B2 MgAu(111) surface (space group #221) / r²SCAN / E_vac − EF: 3.94 eV
Ta₂S₃(0001) surface (space group #194) / r²SCAN / E_vac − EF: 5.22 eV
Ba₂ScGaSnO₃(001) surface (space group #129) / r²SCAN / E_vac − EF: 1.33 eV
TiB₂(110) surface (space group #141) / r²SCAN / E_vac − EF: 4.23 eV; vs measured: TiB2 (P6/mmm): work function 3.95 eV (Richardson constant A = 35 A/cm2/K2, thermionic emission)
TiAl2Ge (space group Cmcm), (010) surface / r²SCAN / E_vac − EF: 4.01 eV
BaRh₂P₄(100) surface (space group #70) / r²SCAN / E_vac − EF: 3.81 eV
NiCu₄Ge(100) surface (space group #129) / r²SCAN / E_vac − EF: 4.67 eV
KPt₃Ga₂(101̄0) surface (space group #191) / r²SCAN / E_vac − EF: 2.86 eV
La₂Al₂Si₂As(011̄8) surface (space group #166) / r²SCAN+rVV10 / E_vac − EF: 3.94 eV
Heusler Co2FeGe (space group Fm-3m), (111) surface / r²SCAN / E_vac − EF: 4.68 eV
Y₂Hf₄Ga₃N₃(010) surface (space group #63) / r²SCAN / E_vac − EF: 3.76 eV
Ti₂MoSi(110) surface (space group #216) / r²SCAN / E_vac − EF: 4.13 eV